Relaxed structures from a DFT study of a vacancy of As next to interstitial H in AlAs (F-43m)

They can include metastable forms, forms that only their symmetry keeps from distorting, and reference structures, such as a clean host or a free molecule. Many lattices were held, and may come from another functional. Learned potentials proposed many of the starting structures, and made any amorphous part.

A supercell with the defect (108 Al, 107 As and 1 H atoms, charge +2), relaxed in r2SCAN:
216
Lattice="0 0 17.0359 0 17.0361 0 -17.0361 0 0" pbc="T T T"
Al -14.194 2.836 0
Al -17.028 5.679 0.002
Al -14.202 8.519 0.005
Al -11.361 11.36 0
Al -5.677 11.366 0.002
Al 0.002 11.359 0.004
Al -14.195 14.196 0
Al -2.839 14.19 0.007
Al -17.033 17.033 0
As -15.615 1.417 1.418
As -9.938 1.419 1.416
As -4.247 1.408 1.409
As -12.778 4.259 1.42
As -7.098 4.26 1.415
As -1.416 4.256 1.416
As -15.626 7.102 1.429
As -9.949 7.108 1.409
As -4.258 7.099 1.407
As -12.781 9.94 1.419
As -7.102 9.942 1.414
As -1.419 9.936 1.422
As -15.616 12.777 1.42
As -9.94 12.778 1.419
As -4.257 12.769 1.433
As -12.777 15.617 1.419
As -7.099 15.617 1.416
As -1.417 15.613 1.418
Al -17.028 2.841 2.835
Al -11.362 2.833 2.831
Al -5.687 2.809 2.805
Al -14.197 5.681 2.832
Al -8.55 5.668 2.806
Al -2.815 5.705 2.811
Al -11.367 8.52 2.836
Al -5.651 8.544 2.809
Al -0.01 8.523 2.85
Al -2.835 11.346 2.848
Al -14.2 11.359 2.838
Al -8.517 11.364 2.834
Al -11.36 14.197 2.836
Al -5.679 14.197 2.832
Al 0.001 14.193 2.838
Al -14.195 17.034 2.837
Al -8.523 17.032 2.831
Al -2.836 17.025 2.837
As -4.214 4.237 4.23
As -7.123 7.143 4.224
As -12.777 1.421 4.257
As -7.096 1.418 4.256
As -1.414 1.416 4.252
As -15.61 4.258 4.257
As -9.944 4.26 4.257
As -12.781 7.098 4.254
As -1.441 7.104 4.283
As -15.619 9.937 4.26
As -9.942 9.945 4.252
As -4.253 9.917 4.282
As -12.78 12.778 4.257
As -7.099 12.781 4.255
As -1.424 12.775 4.259
As -15.616 15.614 4.256
As -9.939 15.617 4.256
As -4.258 15.61 4.255
Al -5.946 5.414 5.383
Al -14.194 2.837 5.676
Al -8.544 2.814 5.661
Al -2.847 2.787 5.685
Al -17.007 5.705 5.655
Al -11.376 5.672 5.668
Al -14.192 8.524 5.672
Al -8.568 8.512 5.683
Al -2.897 8.462 5.736
Al -0.011 11.348 5.672
Al -11.366 11.361 5.676
Al -5.652 11.386 5.654
Al -14.203 14.191 5.678
Al -8.52 14.201 5.673
Al -2.831 14.202 5.673
Al -17.032 17.028 5.676
Al -11.363 17.032 5.673
Al -5.685 17.017 5.668
H -3.864 7.505 6.691
As -15.608 1.41 7.092
As -9.942 1.414 7.104
As -4.256 1.388 7.099
As -7.109 4.246 7.13
As -1.392 4.236 7.053
As -12.779 4.257 7.095
As -15.606 7.1 7.098
As -9.966 7.101 7.097
As -12.781 9.943 7.096
As -1.442 9.917 7.094
As -7.12 9.967 7.053
As -15.627 12.765 7.096
As -9.948 12.789 7.089
As -4.258 12.79 7.095
As -12.781 15.614 7.096
As -7.103 15.615 7.098
As -1.413 15.613 7.097
Al -17.004 2.811 8.528
Al -11.363 2.839 8.517
Al -5.665 2.791 8.507
Al -14.189 5.678 8.517
Al -8.564 5.69 8.504
Al -17.008 8.542 8.49
Al -11.377 8.529 8.525
Al -14.196 11.364 8.518
Al -8.547 11.391 8.526
Al -2.814 11.389 8.492
Al -17.027 14.196 8.517
Al -11.364 14.203 8.523
Al -5.678 14.204 8.517
Al -14.19 17.031 8.522
Al -8.519 17.031 8.518
Al -2.826 17.015 8.527
Al -2.54 5.406 8.791
Al -5.942 8.814 8.784
As -12.774 1.421 9.938
As -7.1 1.419 9.938
As -1.415 1.415 9.937
As -15.612 4.26 9.937
As -9.937 4.259 9.937
As -12.78 7.098 9.94
As -7.106 7.068 9.945
As -15.614 9.94 9.937
As -9.939 9.94 9.934
As -12.778 12.778 9.939
As -7.098 12.782 9.937
As -1.415 12.782 9.94
As -15.614 15.618 9.936
As -9.938 15.62 9.938
As -4.259 15.614 9.942
As -4.29 4.247 9.952
As -1.39 7.144 9.96
As -4.21 9.968 9.96
Al -11.358 -0.001 11.361
Al -14.191 2.833 11.362
Al -8.518 2.839 11.359
Al -2.821 2.811 11.384
Al -17.003 5.668 11.388
Al -11.362 5.679 11.358
Al -5.665 5.693 11.405
Al -14.193 8.523 11.36
Al -8.543 8.534 11.382
Al -2.846 8.51 11.409
Al -17.03 11.362 11.357
Al -11.361 11.364 11.362
Al -5.688 11.391 11.388
Al -14.196 14.198 11.36
Al -8.524 14.202 11.363
Al -2.833 14.201 11.36
Al -17.027 17.03 11.364
Al -5.677 17.031 11.36
As -15.613 1.419 12.777
As -9.936 1.422 12.775
As -4.263 1.415 12.782
As -12.776 4.259 12.777
As -7.096 4.259 12.777
As -1.418 4.259 12.78
As -15.607 7.107 12.789
As -9.943 7.093 12.782
As -4.257 7.099 12.811
As -12.777 9.944 12.777
As -7.097 9.94 12.78
As -1.414 9.943 12.781
As -15.614 12.777 12.778
As -9.941 12.779 12.777
As -4.248 12.788 12.788
As -12.776 15.615 12.777
As -7.098 15.618 12.777
As -1.417 15.616 12.778
Al -8.52 0 14.196
Al -17.027 2.833 14.201
Al -11.357 2.837 14.197
Al -5.678 2.836 14.202
Al -14.191 5.674 14.203
Al -8.519 5.678 14.201
Al -2.826 5.671 14.218
Al -17.033 8.521 14.206
Al -11.363 8.525 14.201
Al -5.686 8.53 14.218
Al -14.198 11.359 14.201
Al -8.524 11.366 14.201
Al -2.836 11.36 14.206
Al -17.032 14.196 14.2
Al -11.358 14.2 14.199
Al -5.682 14.203 14.203
Al -14.193 17.033 14.198
Al -2.833 17.031 14.202
As -12.776 1.42 15.615
As -7.1 1.418 15.615
As -1.415 1.418 15.616
As -15.615 4.259 15.617
As -9.938 4.259 15.615
As -4.259 4.255 15.617
As -12.78 7.1 15.618
As -7.103 7.098 15.619
As -1.413 7.099 15.621
As -15.617 9.939 15.621
As -9.938 9.941 15.617
As -4.258 9.943 15.621
As -12.777 12.778 15.614
As -7.098 12.78 15.616
As -1.418 12.777 15.619
As -15.615 15.617 15.618
As -9.937 15.619 15.615
As -4.255 15.613 15.62
Al -8.522 2.835 17.03
Al -2.833 2.837 17.031
Al -11.364 5.675 17.031
Al -5.678 5.677 17.027
Al -8.52 8.523 17.032
Al -2.832 8.524 17.032
Al -8.522 14.198 17.034
Al -11.359 17.034 17.034
Al -5.682 17.03 17.03
